According to r2SCAN+rVV10, C5N4 [R3c, No. 161] has a G of 9 GPa and an E of 22 GPa. At the r2SCAN+rVV10 level, the bismuth copper sulfide Bi5CuS8 [C2/m, No. 12] shows a G of 22 GPa and an E of 58 GPa. At the r2SCAN+rVV10 level, the tungsten aluminum bismuth phosphide WAl31Bi16P16 [C2, No. 5] shows a G of 35 GPa and an E of 89 GPa. At the r2SCAN level, Rb4IrO4 [C2/m] shows a G of 15 GPa and an E of 39 GPa. At the r2SCAN level, the copper zinc germanide Cu6Zn2Ge [P-1, No. 2] shows a G of 32 GPa and an E of 88 GPa. At the r2SCAN level, the potassium lead indium oxide K2PbIn2O6 [C2/m, No. 12] shows a G of 39 GPa and an E of 100 GPa. According to r2SCAN, intermetallic Nb3MnFe8 [R3m, No. 160] has a G of 98 GPa and an E of 246 GPa. According to r2SCAN+rVV10, the sodium magnesium bromide Na2MgBr4 [Pbam, No. 55] has a G of 12 GPa and an E of 32 GPa. According to r2SCAN+U, CaNiP2O7 [P-1] has a G of 48 GPa and an E of 122 GPa. According to r2SCAN, Cu3AsSe3S [Cm, No. 8] has a G of 28 GPa and an E of 75 GPa. At the r2SCAN+U+rVV10 level, LiMnI3 [R-3] shows a G of 12 GPa and an E of 31 GPa. According to r2SCAN, the vanadium iridium silicide V6IrSi [F4_132, No. 210] has a G of 120 GPa and an E of 306 GPa. According to r2SCAN, CsCl-type MgAu has a G of 33 GPa and an E of 90 GPa. At the r2SCAN level, tetragonal Cu2S shows a G of 32 GPa and an E of 87 GPa. At the r2SCAN level, AgIn2SbTe2 [Cm, No. 8] shows a G of 16 GPa and an E of 43 GPa. According to r2SCAN, lithiotantite (LiTa3O8) has a G of 71 GPa and an E of 178 GPa.